{"compound": "ZnPbTi4N2 (zinc lead titanium nitride)", "space_group": "P-6m2", "system": "neutral Va_Ti defect (site 1 of 2), 32-atom cell, from the pure elements", "method": "rVV10", "defect formation energy [eV]": 3.0}
{"compound": "Sn2InSbTe5", "space_group": "P2_1", "system": "Cd_Sb defect, 1 in 4", "method": "HSE06", "remark": "doubtful: it includes the strain energy of another functional's geometry", "ΔE_sub [eV]": 0.0}
{"compound": "MgCu2O3", "space_group": "Pmmn", "system": "F substituting for O (4-fold site), 1 in 24", "method": "r2SCAN", "ΔE_sub [eV]": -0.8}
{"compound": "Cd5S2SeTe2", "space_group": "Cm", "system": "(010) surface, 8.7 Å film", "method": "PBEsol", "electron affinity χ [eV]": 4.1}